Formula & Case & Functional & Remark & Electric quadrupole coupling constant C_Q of the O-17 nucleus [MHz] & EFG tensor asymmetry \\
\hline
low-density amorphous InGaZnO$_4$ (5.53 g/cm³) & O atom (of a hydroxyl; neighbours Ga at 1.90 Å (which has 4 O), Ga at 1.97 Å (6 O); H at 1.021 Å; 1.02 Å from the defect) at interstitial H (charge -1; as a hydroxyl; nearest metals Ga at 2.4 Å, Ga at 2.5 Å, Zn at 2.5 Å, Zn at 2.7 Å and In at 2.9 Å) & HSE06 on r2SCAN geometries & such values missed their lab check; a learned potential made the glass; metals trap two of the electrons, and in HSE06 such forms are almost never as stable as charge +1; includes a lasting rearrangement of the glass & 7.24 & 0.10 \\